compound	space group	case	functional	remark	result
YSc4N5	C2/m	(100) surface, 13.9 Å film	PBEsol	-	conduction band minimum below the vacuum level 3.61 eV
TaSnS4	P2/m, No. 10	-	LDA	-	volume per atom 20.6 Å3/atom
marcasite-type iron diphosphide (010) surface	-	14.1 Å film	PBE	doubtful	E_vac − E_VBM 5.21 eV
CdSn5O6	Pmm2	-	PBE+D3(BJ)	-	density of states within about 0.4 eV of the Fermi energy 0.128 states/eV per atom
calcium magnesium silicide (CaMgSi)	Pnma, No. 62	(001) surface plane, 12.4 Å film	LDA	-	conduction band minimum below the vacuum level 2.71 eV
diamond cubic Si	Fd-3m	(001) surface, 20.5 Å film, hydrogen-capped	AM05	-	E_vac − E_VBM 4.72 eV
Mn2CoNi (110) surface	P4/mmm, No. 123	8.1 Å film	BLYP	-	density of states within about 0.2 eV of the Fermi energy 1.130 states/eV per atom; spin polarization near the Fermi level 39.10 %; largest atomic spin magnetic moment 3.456 Bohr magnetons
ScAgP2S6	P-31c, No. 163	2D sheet, 1 layer	r2SCAN	-	theoretical energy gap 2.28 eV